| Compound | Case | Method | Remark | Surface-normal component of the infrared intensity per cell [km/mol] |
|---|---|---|---|---|
| OH-terminated α-cristobalite SiO2(101) with 4.9 single Si-OH groups per nm² | band of the bend of OH bonded to Si (mixed with the Si-O stretch of OH bonded to Si; motion of the slab's own bonds; the lower in wavenumber of 2 such; 4 modes per cell) at the reacting site before the step O-MoOCl3* + NH3 → O-MoOCl2(NH2)* + HCl (earlier: MoOCl4 binds at O-H and loses Cl as HCl), cell area 1.6 nm² | rev-vdW-DF2 | not checked against measurements | 120 |